Simulation summary

Within r2SCAN+rVV10+SOC, As at the Se position (As_{Se}) in Au1 Se1 Tl1 (C2/m, #12) (sublattice concentration 1/12) (remark: doubtful: the average over energy may be far from the value at the Fermi level itself, and can even change the other way) is found to have a N(E) within ~0.4 eV of EF of 0.158 states/eV per atom.
Within HSE12s, Hf at the Sc position (Hf_{Sc}) in Ni1 Ru3 Sc2 (R3̄m, #166) (sublattice concentration 1/8) is found to have a N(E) within ~0.4 eV of EF of 0.472 states/eV per atom.
C3 Hf2 Zr1 (P3̄m1, #164) was studied in HSE06, where its N(E) within ~0.4 eV of EF equals 0.107 states/eV per atom.
Within BLYP, Ba2NiSbO6 (Fm-3m) is found to have a N(E) within ~0.4 eV of EF of 0.384 states/eV per atom.
A neutral Au-on-Pt antisite defect (Au_{Pt}) (site 2 of 3) in Au1 Mg2 Pt5 (Pbam, #55) (32-atom host supercell) was studied in r2SCAN+D3(BJ)-ATM+SOC, where its N(E) within ~0.4 eV of EF equals 0.691 states/eV per atom.
Within HSE06, SrMg2PtGe (I4mm) is found to have a N(E) within ~0.4 eV of EF of 0.338 states/eV per atom.
Ga at the Ge position (Ga_{Ge}) in Cu6 Ge2 Y1 (P4/mmm, #123) (sublattice concentration 1/8) was studied in r2SCAN, where its N(E) within ~0.4 eV of EF equals 0.308 states/eV per atom.
Within PBEsol, Nb at the Hf position (Nb_{Hf}) (site 1 of 2) in Hf2 In1 Te4 (P2/m, #10) (sublattice concentration 1/8) is found to have a N(E) within ~0.4 eV of EF of 0.396 states/eV per atom.
Within optB88-vdW, As3 Mg4 (I4̄3d, #220) is found to have a N(E) within ~0.4 eV of EF of 0.506 states/eV per atom.
Within HSE06, B1 Mg2 Pd2 Pt4 (I4/mmm, #139) is found to have a N(E) within ~0.4 eV of EF of 0.300 states/eV per atom.
Within r2SCAN+rVV10+SOC, Zr substituting for Hf in HfNi6Sb (P4/mmm) (1 in 4) is found to have a N(E) within ~0.4 eV of EF of 0.535 states/eV per atom.
Within HSE06, Au1 Ni3 Pt1 Sc1 (R3m, #160) is found to have a N(E) within ~0.4 eV of EF of 0.495 states/eV per atom.